First-principles data

1. ReHfSe3Te (P3m1, trigonal): rVV10 min. optical phonon freq. at Γ (imag. as negative) 23.58 cm-1
2. Rh3Te4 (C2/m, monoclinic), with the lattice vectors of Ti3Te4: PBEsol N(E) within ~0.2 eV of EF 0.399 states/eV per atom
3. InZnAsS (R3m, rhombohedral): PET-MAD-S 1.6 (machine-learned potential) atomic volume 24.3 Å^3/atom
4. NiMo7 (Im-3m, cubic): PBEsol bulk elastic modulus 270 GPa